How well do first-principles methods describe monoclinic CoSb2 (P21/c)?

Formation energy. Measurements give -13 kcal/mol, or -0.188 eV/atom (formation enthalpy, single crystal, 298 K) and -54 kJ/mol, or -0.187 eV/atom (formation enthalpy, 298 K). Calculations give -0.183 eV/atom with MACE-MPA-0 (machine-learned potential), -0.114 eV/atom with r2SCAN+rVV10, -0.171 eV/atom with GGA-PBE, -0.091 eV/atom with r²SCAN, -0.162 eV/atom with PET-OMat-S (machine-learned potential), -0.151 eV/atom with LDA and -0.233 eV/atom with GGA-PBEsol.

Band gap. Experiment gives 0.17 eV (thermal gap). Calculations give 0.00 eV with optPBE-vdW, 0.00 eV with GGA-PBEsol, 0.00 eV with r²SCAN, 0.00 eV with GGA-PBE, 0.00 eV with HSE, 0.00 eV with r2SCAN+rVV10, 0.00 eV with LDA and 0.00 eV with PBEsol+DMFT.

Density. Experiment gives 8.34 g/cm³ (300 K) and 8.37 g/cm³ (arsenopyrite, 298 K). Calculations give 8.564 g/cm³ with GGA-PBEsol, 8.204 g/cm³ with GGA-PBE, 8.34 g/cm³ with r²SCAN and 8.44 g/cm³ with r2SCAN+rVV10.